DFT results

Cu₂Ga₂SeTe₃ [Fmm2]
functional: DFT (r2SCAN)
energy relative to the ordered C2 structure: 9.032 meV atom⁻¹

Rh2CoPtAl4 [R-3m], +2% biaxial strain in the (0001) plane, other dimensions held
functional: PBEsol+DMFT
largest lasting magnetic moment of any d shell in the paramagnetic regime: 0.662 μ_B
maximum instantaneous local moment of a d shell: 1.439 μ_B
ratio of the quasiparticle effective mass to the band mass: 1.729

COS [R3m], at 4 GPa
functional: r2SCAN+D3(BJ)-ATM
atomic volume: 16.2 A^3/atom

ScMn₆Al₂Ge₄ [P6̄m2], spins ferromagnetic
functional: DFT (LDA)
theoretical band gap: 0.00 eV

NbSn₂ [P6₄22]
functional: AM05
remark: doubtful: it includes the strain energy of another functional's geometry
E_f: -0.15 eV atom⁻¹

Mn₂FePtNi₈ [Cm], +0.8% biaxial strain in the (100) plane
functional: DFT (PBEsol)
unit-cell edge length a: 8.663 Å
lattice constant b: 5.071 Å
cell length c: 6.196 Å
density: 10.13 g/cm³
average nearest-neighbor distance ⟨dNN⟩: 2.479 Å
shortest Pt–neighbor distance in the first coordination shell: 2.503 Å

BaSnO3 [R-3m]
functional: TASK
theoretical lowest direct bandgap: 4.074 eV
observed: BaSnO3 (Pm-3m): smallest direct gap = 3.5 eV (single crystal, onset of direct absorption, approximate, ellipsometry)

α-Mg₂C₃, -2% biaxial strain in the (001) plane
functional: r2SCANh
theoretical lowest direct bandgap: 3.858 eV